Calculated properties

When In2SnTe (P4/nmm) is calculated with r2SCAN, the ρ is 6.47 g/cm³, the energy relative to the most stable decomposition products is 214 meV/atom, the cohesive energy Ec is 2.61 eV atom⁻¹ and the DOS at EF is 0.39 per eV per atom.
We ran HSE06 on CaGa(HAsO4)(AsO4)·2H2O (P21, #4) and found that its computed minimum direct energy gap is 5.34 eV.
We ran r2SCAN on FeLa4Ni3O12 (P-1, #2) and found that its computed VBM–CBM gap is 0.00 eV.
When HgCd2Te3 (Cc) is calculated with r2SCAN+rVV10, the elastic shear modulus is 13 GPa and the Young's modulus of elasticity is 37 GPa.